Calculated properties

formula  symmetry  system  method  remark  result
reaction of the SiGe model cluster GeH(SiH₃)₂-SiH₃ with OH⁻ and N(CH₃)₄⁺ in water that breaks the Ge–Si bond  -  with 3 extra waters treated explicitly, 1 mol L⁻¹ preassembled etchant, via an associative path other than the lowest path identified  PBE0-D3(BJ)/SMD//B3LYP-D4  this method missed its lab check; the vibrations don't confirm a saddle; ωB97M-V's barriers for Ge and SiGe are far above those from measured etch rates  largest free energy barrier at 25 °C measured from the reactants or any preceding minimum 115.9 kJ/mol
dissociation of adsorbed CH₂CH into C₂H₂* and H* on Al-terminated Ni₂Al₃(101̄1)  -  -  RPBE//rev-vdW-DF2  -  Ea from the adsorbed reactant 0.66 eV
substitutional Si on the Cu site in amorphous Cu₅₀Zr₅₀  -  average over sites  PBEsol on r²SCAN geometries  not checked against measurements; a learned potential made the glass  substitution energy relative to bulk Si and bulk Cu -1.49 eV
amorphous indium gallium zinc oxide with an atomic ratio of In:Ga:Zn = 3:2:1  -  O atom (bonded to 2 In and 2 Ga at 1.88 to 2.39 Å), defect-free quenched configuration #4  r²SCAN with semicore states  such values missed their lab check; a learned potential made the glass  electric quadrupole coupling constant C_Q of the O-17 nucleus -2.39 MHz
an extra Rh atom in amorphous SiO2 of low density  -  charge 0, mean over cells  DD-PBE0 on r²SCAN geometries  not checked against measurements; the glass is a bond-switching model  effective migration barrier over 10 Å, measured from the lowest site 0.98 eV
wurtzite GaN  P63mc  Mn on Ga's site next to interstitial Be, charge +1, Cs symmetry, atom: the defect's Be, with 3 N, 3 Ga and 1 Mn as neighbours  r²SCAN  -  largest eigenvalue of the on-site force-constant matrix (all other atoms held fixed) 19.4 eV/Å²; self-force constant along the middle principal axis with the rest of the lattice frozen 15.2 eV/Å²; minimum principal value of the onsite force-constant tensor Φii (all other atoms clamped) 7.78 eV/Å²
diamond cubic Si  Fd3̄m  Zn-Bi pair (Zn_Si–Bi_Si), charge 0, spin 1/2, about Cs symmetry, nucleus: Si with 3 Si at 2.33 to 2.34 Å and 1 Zn at 2.44 Å, with the most spin  HSE  probably depends on the cell's size; the isotropic part lacks core polarization  eigenvalue of A(²⁹Si) closest to zero -37.1 MHz; ²⁹Si hyperfine parameter A2 (principal values ordered by magnitude) -37.3 MHz; ²⁹Si principal hyperfine coupling constant of largest magnitude -137 MHz
(101) surface of α-cristobalite SiO₂ with 4.9 Q³ silanols/nm²  -  band of the O-H stretch of OH bonded to Hf (the higher in wavenumber of 2 such; one mode per cell) at the reacting site before the step O-HfCl(OH)2* + H2O → O-Hf(OH)3* + HCl (earlier: HfCl4 binds at O-H and loses Cl as HCl, then H2O replaces the grafted group's Cl with OH, releasing HCl (twice)), cell area 1.6 nm²  r²SCAN+rVV10  -  bond length averaged over the stretching bonds 0.959 Å; Cartesian spring constant between the bonded atoms along the internuclear axis 51.2 eV/Å²
gas-phase dissociation Sn(hmds)(OH)⁺ → Sn(OH)⁺ + hmds  -  hmds: bis(trimethylsilyl)amido  ωB97M-V//ωB97X-D3(BJ)  not checked against measurements  0 K dissociation energy 2.39 eV
reaction AlCpI2* → AlCpI* + I* on Al/Cu-terminated η2-CuAl(001) (axes b < c < a)  -  -  harmonic transition-state theory on rev-vdW-DF2  this method missed its lab check on barriers; an adsorbate has partly split; the barrier may be too low, as DFT didn't follow the whole path  300 °C reverse rate constant per site at unit coverages, log10(k/s⁻¹) 12.2
cubic OsAl  Pm3̄m  He interstitial, energetically preferred site, He with 2 Os and 4 Al neighbors  r²SCAN  -  shortest helium-osmium distance 1.94 Å; shortest helium-aluminum distance 2.26 Å; separation of the helium atom from the closest ideal He-neighboring osmium lattice site 1.50 Å
cubic Y₂O₃  Ia3̄  Zn substituting for Y, Y site type: 6 × O at mean 2.28 Å, spin polarization 3 μB at q = +2 and 2 μB at q = +1, metastable minimum used for q = +1  HSE  the same atoms are lower as another defect; the spin is unsure; from an extrapolated curve; such values missed their lab check  E(q = +2, Req of q = +1) − E(q = +2, Req of q = +2) 1.11 eV; Huang-Rhys parameter for charge state +2, from the relaxed geometry of charge state +1 41
amorphous In2O3  -  H atom (neighbours In at 1.87 Å (which has 3 O), In at 2.04 Å (5 O), In at 2.41 Å (4 O); nearest O at 2.75 and 2.86 Å) at an O vacancy holding two H (charge 0; as two H on metals; the missing O was bonded to 4 In; nearest metals In at 2.1 Å, In at 2.2 Å, In at 2.4 Å, In at 2.9 Å and In at 3.9 Å)  HSE06 on r²SCAN geometries  such values missed their lab check, which had only other elements; a learned potential made the glass  NQCC C_Q for ²H 0.041 MHz; EFG tensor asymmetry 0.60
corundum (Al₂O₃)  -  interstitial Al, defect charge +3, S₆ point symmetry  r²SCAN  -  average distance between the defect Al atom and 6 neighboring O atoms 1.857 Å; total spin moment m_spin 0 μB
the gas-phase ligand exchange TiH2Br2 + AlH3 → TiH3Br + AlH2Br  -  -  collision-limit rate theory on PW6B95-D3(BJ)//ωB97X-D3(BJ)  not checked against measurements; no saddle was found, and the real rate may be far lower; the pair may lose H2 instead; one step's saddle wasn't found in DFT; the pair may be trapped as a complex  upper limit to log₁₀ k at 100 °C (high-pressure limit, k in cm³ molecule⁻¹ s⁻¹) -15.7; upper limit to log₁₀ k at 200 °C (high-pressure limit, k in cm³ molecule⁻¹ s⁻¹) -14.2; upper limit to log₁₀ k at 300 °C (high-pressure limit, k in cm³ molecule⁻¹ s⁻¹) -13.2; upper limit to log₁₀ k at 400 °C (high-pressure limit, k in cm³ molecule⁻¹ s⁻¹) -12.5
SiH2I2 adsorbed on bare Pd(111)  -  coverage 0.95 per nm², reacted: split into SiH (on Pd), H (on Pd) and 2 × I (on Pd), 1 Si-H and 2 I-Si bonds opened  vdW-DF2  the same calculation in r2SCAN+rVV10 missed its lab check  reactive adsorption energy from the gas (negative if exothermic) -3.32 eV